DFT results

## trigonal Ac$_2$NOCl [P3m1]
GGA-PBEsol results
elastic constant C33: 74.50 GPa
elastic constant C44: 31.18 GPa
Poisson's ratio (Hill average): 0.306
longitudinal speed of sound in a polycrystal: 3.689 km/s
transverse speed of sound in a polycrystal: 1.949 km/s
elastic Debye temperature: 229.5 K

## orthorhombic ZrNbAl$_6$ [Amm2], at the lattice parameters of ZrNbZn$_6$
GGA-PBEsol results
density of states within about 0.4 eV of the Fermi level: 0.489 states/eV per atom

## cubic BaAlO$_3$ [Pm$\bar{3}$m], at the lattice parameters of BaInO$_3$
GGA-PBEsol results
density of states within about 0.2 eV of the Fermi level: 1.114 states/eV per atom
shear modulus (Hill average): 31.23 GPa
Young's modulus (Hill average): 77.65 GPa
elastic constant C11: 71.94 GPa
elastic constant C12: 39.62 GPa
elastic constant C44: 48.44 GPa

## InAlWS6 [P-31c]
PET-MAD-S 1.6 (machine-learned potential) results
shear modulus (Hill average): 33.65 GPa
Young's modulus (Hill average): 88.99 GPa
elastic constant C11: 153.7 GPa
elastic constant C12: 67.32 GPa
elastic constant C13: 54.19 GPa
elastic constant C33: 108.6 GPa